Simulation summary

r2SCAN with semicore states run on low-density non-crystalline InGaZnO4 (mass density 5.24 g/cm³), O atom (bonded to 1 In, 1 Ga and 1 Zn at 1.84 to 2.18 Å), defect-free, quenched sample 2 (remark: such values missed their lab check; a learned potential made the glass) finished: quadrupole coupling C_Q of ¹⁷O = -4.36 MHz